DFT results

| Formula | Space group | System | Theory | Remark | Result |
|---|---|---|---|---|---|
| BaSrPdAg | Amm2 | biaxially strained by -2% in the (001) plane | HSE06 hybrid DFT | without LO-TO splitting | highest-frequency Γ mode without LO–TO splitting 119 cm^-1 |
| Cs2AsCl5 | I4mm | - | r2SCAN meta-GGA | - | average volume per atom 35.0 Å3/atom |
| Ba3PtAu2P3 | R32 | - | r2SCAN+rVV10 | doubtful: it includes the strain energy of another functional's geometry | E_f -1.10 eV per atom |
| YCuMnGe2 | I-4m2 | - | PBEsol+SOC | - | magnetic moment 0.65 μB/atom |
| LaCuAl2Ga | I4mm | - | PBEsol+D3(BJ) | - | electronic density of states near the Fermi level (within about 0.2 eV) 0.275 states/eV per atom |
| CuAl3P2Se2 | P-4m2 | +2% biaxial strain in the (001) plane | r2SCAN+D3(BJ)-ATM | - | average volume per atom 21.2 Å3/atom |
| LiBa4CuC2O10 | I-42m | - | DFT (PBEsol) | - | average volume per atom 13.7 Å3/atom |
| RbSiH2 | C2 | - | r2SCAN meta-GGA | - | average volume per atom 24.2 Å3/atom |